| Compound | Symmetry | System | Method | Remark | Isotropic hyperfine constant a_iso of ¹³⁹La [MHz] | Anisotropic ¹³⁹La hyperfine coupling constant b (A∥ = a + 2b) [MHz] |
|---|---|---|---|---|---|---|
| HfO2 | Pca21 | La on Hf's site, charge 0, spin 1/2, about C1 symmetry, nucleus: La with 8 O at 2.29 to 2.97 Å, part of the defect, 2.32 Å from the atom with the most spin | DFT-HSE06 | a lower, rearranged state exists; the electron may be partly the host's own; the isotropic part lacks core polarization | 120 | 50.5 |